We ran DFT (LDA) on a half-Heusler ZrPdGe(110) slab (F4̄3m, no. 216) (film thickness 10.8 Å) and found that its work function is 4.3 eV.
We ran DFT (LDA) on the (100) surface of RbLiSe (P4/nmm) (20.5 Å film) (remark: doubtful: it includes the strain energy of another functional's geometry) and found that its surface energy is 0.4 J/m².
When Ga6Te3SeS2 (Cm) is calculated with r2SCAN+rVV10+SOC, the mean electron mass is 0.37 electron masses.
When a (100) film of FePt2Ni8 (about 12 Å thick (on the ordered crystal's own axes), with Mn for the outermost Pt) is calculated with DFT-HSE06, the net moment is 1.3 μB per atom.
When Mg substituting for Na (Mg_Na) in Rb₂NaAsF₆ (Fm3̄m, no. 225) (substituted fraction x = 1/4) is calculated with DFT-r2SCAN, the substitution energy is 0.3 eV.
We ran WC on a SrMg₂Bi₂(110) slab (C2/m, no. 12) (film thickness 9.0 Å) and found that its ionization potential is 4.4 eV.
When a black orthorhombic CsPbI₃(010) slab (film thickness 9.5 Å) is calculated with DFT-HSE06, the electron affinity is 2.6 eV.
We ran mBEEF on Li substituting for Si (Li_Si) in Nb₃Si₂ (P4/mbm, no. 127) (12.5% Li-doped) and found that its density of states within about 0.4 eV of the Fermi level is 0.455 states/eV per atom.